## InAlP2 (P-4m2) with Mg on 6.25% of the In sites (6.8×10²⁰ cm⁻³), ordered alloy, periodic array of neutral dopants, at the undoped r2SCAN lattice
r²SCAN results
remark: not checked against measurements
change from spin-orbit coupling in the Fermi level's depth in the band (undoped host with as many holes in rigid bands): 0.025 eV